Computed values

formula & space group & method & remark & result & expt. \\
\hline
TiNi$_{6}$Cu & P4/mmm & DFT-r2SCAN & - & site magnetic moment (max.) 0.40 μB; magnetization 0.25 T; magnitude of the spin polarization at the Fermi level 61 %; energy change from FM to the most stable non-FM ordering 21 meV per magnetic atom & - \\
Ba$_{6}$CuAg & P-31c & DFT-r2SCAN & - & site magnetic moment (max.) 0.02 μB; magnetization 0.00 T; magnitude of the spin polarization at the Fermi level 0.00 % & - \\
FeNi$_{4}$ & I4/m & DFT-r2SCAN & - & site magnetic moment (max.) 3.09 μB; magnetization 1.26 T; magnitude of the spin polarization at the Fermi level 72 %; energy change from FM to the most stable non-FM ordering 70 meV per magnetic atom & FeNi4 (Fm-3m): saturation magnetisation = 1.06 T \\
Ti$_{4}$Mn$_{2}$Si$_{5}$ & Ibam & DFT-r2SCAN & - & site magnetic moment (max.) 2.35 μB; magnetization 0.00 T; magnitude of the spin polarization at the Fermi level 0.00 %; energy change from FM to the most stable non-FM ordering -24 meV per magnetic atom & - \\
Li$_{2}$Mn$_{3}$(BO$_{3}$)$_{3}$ & P1 & r2SCAN+U & - & site magnetic moment (max.) 4.18 μB; magnetization 0.00 T; energy change from FM to the most stable non-FM ordering -13 meV per magnetic atom & - \\
CoTi$_{4}$S$_{8}$ & C2/m & DFT-r2SCAN & the magnetic order is undecided & site magnetic moment (max.) 1.83 μB; magnetization 0.07 T; magnitude of the spin polarization at the Fermi level 30 %; energy change from FM to the most stable non-FM ordering 7 meV per magnetic atom & - \\
IrSb$_{6}$O$_{12}$ & R-3 & DFT-r2SCAN & - & site magnetic moment (max.) 1.02 μB; magnetization 0.00 T; energy change from FM to the most stable non-FM ordering -61 meV per magnetic atom & - \\
PbBi6O12 & R-3 & DFT-r2SCAN & the magnetic order is undecided & site magnetic moment (max.) 0.15 μB; magnetization 0.08 T; magnitude of the spin polarization at the Fermi level 66 %; energy change from FM to the most stable non-FM ordering 2 meV per magnetic atom & - \\